{"compound": "Cd3Zn3S4Se2", "space_group": "Cm", "method": "r2SCAN", "CBM effective mass [mₑ]": 0.15}
{"compound": "rhombohedral Cs1 La1 Te2", "space_group": "R3m", "method": "PBEsol+D3(BJ)", "CBM effective mass [mₑ]": 0.62}
{"compound": "orthorhombic N3 Sc1 Y2", "space_group": "Immm", "method": "HISS", "remark": "doubtful", "CBM effective mass [mₑ]": 0.27}
{"compound": "BeCd2ZnTe4", "space_group": "Cm", "method": "PBEsol", "CBM effective mass [mₑ]": 0.10}